interstitial-type O defect near the boundary of non-crystalline HfO<sub>2</sub> on non-crystalline InGaZn<sub>4</sub>O<sub>7</sub>, 0.1 Å into amorphous InGaZn<sub>4</sub>O<sub>7</sub> from interface 2, bonded to 2 O at charge +2 and to 1 Ga + 1 Hf + 1 Zn at charge -2 / HSE (remark: one site in one model; a metastable level; the glass itself may hold the carrier; not converged with the cell's size; this method missed its lab check) / transition level above valence band of amorphous InGaZn4O7 (+1/-2) 1.75 eV